Calculated properties

formula	symmetry	theory	remark	magnetic moment [μB/atom]
orthorhombic Cu2ReCl6	Pnn2	r2SCAN+rVV10	-	0.00
tetragonal MgTa2O6	P4_2/mnm	HSE06 hybrid DFT	-	0.00
rhombohedral Cu3Be8Si	R3m	r2SCAN meta-GGA	-	0.00
alumotantite (AlTaO4)	-	r2SCAN meta-GGA	-	0.00
FeSb2	I4/mcm	r2SCAN meta-GGA	-	0.88
triclinic CsHg4In2Ga3Se6S6	P1	r2SCAN meta-GGA	-	0.00
cubic Mo3Ga2N	P4_132	r2SCAN meta-GGA	-	0.00
trigonal Ta9Hg3N4	P-31m	r2SCAN meta-GGA	-	0.00
trigonal Sc9Sb3N8	P-3m1	DFT (PBEsol)	-	0.00
orthorhombic La6Ni2Bi	Immm	r2SCAN meta-GGA	-	0.00
orthorhombic TaSe2	Ama2	r2SCAN+rVV10	-	0.00
LiReO4	Cmcm	r2SCAN meta-GGA	-	0.00
CsZr18Se4S12	Cmmm	r2SCAN meta-GGA	-	0.00
CuZn7Co15ThS32	R3m	r2SCAN meta-GGA	-	0.00
orthorhombic Cs2LiGaAs2	Cmce	HSE06+D3	-	0.00
LaPd4Te2	P42/mnm	r2SCAN meta-GGA	-	0.00
Ti2PN	P63/mmc	r2SCAN meta-GGA	-	0.00
Ga3GeS4	P3m1	r2SCAN meta-GGA	-	0.00
Rh2ZnTe	P4/nmm	r2SCAN meta-GGA	-	0.00
rhombohedral La4Ir2Se	R-3m	optB86b-vdW	-	0.00
hexagonal HgP2	P6_3/mmc	vdW-DF-cx	-	0.00
BaIrGe3	Cmcm	r2SCAN meta-GGA	-	0.00
triclinic NaLa12Sn2VO24	P1	r2SCAN meta-GGA	-	0.00
rhombohedral SrScHf2N4	R-3m	DFT (PBEsol)	-	0.00
orthorhombic Ta17SbN30	Amm2	r2SCAN meta-GGA	-	0.00
monoclinic Ti3TaVO11	P2_1/m	r2SCAN+rVV10	-	0.00
tetragonal Sr2GaSbO6	I4/m	HSEsol	-	0.00
TiS2	P63/mmc	r2SCAN+rVV10	-	0.00
trigonal Ag14In6Ga7RhO28	P-3	r2SCANh	-	0.00
orthorhombic MgBe4Se2S3	Cmc2_1	r2SCAN+rVV10	-	0.00
cubic Li6VO5Cl	F-43m	r2SCAN meta-GGA	-	0.00
triclinic GdCuMg2(BF4)8	P-1	r2SCAN+rVV10	the magnetic order is undecided	0.16